Computed values

SnGeO4 (space group P21/c) (-0.8% biaxial strain parallel to (001)) was studied in SCAN, where its calculated smallest direct gap equals 1.673 eV.
ZrOSe (space group F-43m) was studied in HSE03, where its calculated band gap equals 1.75 eV.
Within DFT-PBE, IrCo2 intermetallic (space group P3m1) is found to have a volume of 12.4 Å³/atom.
Within WC, InGaAl2AsP2Sb (space group Pm) (shear strain of +2.25% between the [001] and [010] directions) (remark: doubtful: the gap is so narrow that the bands may be inverted) is found to have a hole mass (harmonic mean over directions) of 0.153 m_e.